Computed values

At the r²SCAN level, the bound H–vacancy pair, with the vacancy on the N site, in NbN [No. 187] (remark: not checked against measurements) shows a log10 of the vacancies per host atom needed to trap half of the H (100 °C) of -8.9, a log10 of the vacancies per host atom needed to trap half of the H (400 °C) of -5.2 and a log10 of the vacancies per host atom needed to trap half of the H (800 °C) of -3.6.
At the r²SCAN level, H trapped at a vacancy of N in V2N [P-31m] (the lowest of the inequivalent N sites) (remark: not checked against measurements) shows a log10 of the vacancies per host atom needed to trap half of the H (100 °C) of -9.0, a log10 of the vacancies per host atom needed to trap half of the H (400 °C) of -5.2 and a log10 of the vacancies per host atom needed to trap half of the H (800 °C) of -3.4.
At the PBEsol on rescaled r²SCAN geometries level, H trapped at a vacancy of Al in PtAl2 [Fm-3m] (remark: not checked against measurements) shows a log10 of the vacancies per host atom needed to trap half of the H (100 °C) of -8.1, a log10 of the vacancies per host atom needed to trap half of the H (400 °C) of -4.7 and a log10 of the vacancies per host atom needed to trap half of the H (800 °C) of -3.1.
At the r²SCAN level, one hydrogen atom captured by a single vacancy in Pd [No. 225] (remark: not checked against measurements; run without spin, though r2SCAN would give the crystal moments) shows a log10 of the vacancies per host atom needed to trap half of the H (100 °C) of -2.3, a log10 of the vacancies per host atom needed to trap half of the H (400 °C) of -1.1 and a log10 of the vacancies per host atom needed to trap half of the H (800 °C) of -0.5.
At the r²SCAN+rVV10 on rescaled r²SCAN geometries level, H trapped at a vacancy of Ta in Ta2N [P-31m] (remark: not checked against measurements) shows a log10 of the vacancies per host atom needed to trap half of the H (100 °C) of -9.6, a log10 of the vacancies per host atom needed to trap half of the H (400 °C) of -5.4 and a log10 of the vacancies per host atom needed to trap half of the H (800 °C) of -3.3.
At the RPBE on rescaled r²SCAN geometries level, H trapped at a vacancy of Al in NbAl3 [I4/mmm] (the lowest of the inequivalent Al sites) (remark: not checked against measurements; it has a very soft mode at the vacancy, so its vibrations are rough) shows a log10 of the vacancies per host atom needed to trap half of the H (100 °C) of -12.4, a log10 of the vacancies per host atom needed to trap half of the H (400 °C) of -7.4 and a log10 of the vacancies per host atom needed to trap half of the H (800 °C) of -5.1.
According to r²SCAN, the bound H–vacancy pair, with the vacancy on the Zr site, in ZrB2 [No. 191] (remark: not checked against measurements) has a log10 of the vacancies per host atom needed to trap half of the H (100 °C) of -17.3, a log10 of the vacancies per host atom needed to trap half of the H (400 °C) of -10.1 and a log10 of the vacancies per host atom needed to trap half of the H (800 °C) of -6.7.
At the r²SCAN level, H trapped at a vacancy of N in Ti2CN [I41/amd] (remark: not checked against measurements) shows a log10 of the vacancies per host atom needed to trap half of the H (100 °C) of -31.5, a log10 of the vacancies per host atom needed to trap half of the H (400 °C) of -17.5 and a log10 of the vacancies per host atom needed to trap half of the H (800 °C) of -11.1.
According to r²SCAN, the bound H–vacancy pair, with the vacancy on the Mo site, in Mo3Si [No. 223] (remark: not checked against measurements) has a log10 of the vacancies per host atom needed to trap half of the H (100 °C) of -15.5, a log10 of the vacancies per host atom needed to trap half of the H (400 °C) of -8.7 and a log10 of the vacancies per host atom needed to trap half of the H (800 °C) of -5.5.
According to r²SCAN+rVV10 on rescaled r²SCAN geometries, the bound H–vacancy pair, with the vacancy on the O site, in IrO2 [No. 136] (remark: not checked against measurements) has a log10 of the vacancies per host atom needed to trap half of the H (100 °C) of -13.3, a log10 of the vacancies per host atom needed to trap half of the H (400 °C) of -7.4 and a log10 of the vacancies per host atom needed to trap half of the H (800 °C) of -4.8.
According to r²SCAN, the bound H–vacancy pair, with the vacancy on the Si site, in TiSi [No. 62] (remark: not checked against measurements) has a log10 of the vacancies per host atom needed to trap half of the H (100 °C) of -16.0, a log10 of the vacancies per host atom needed to trap half of the H (400 °C) of -9.0 and a log10 of the vacancies per host atom needed to trap half of the H (800 °C) of -5.8.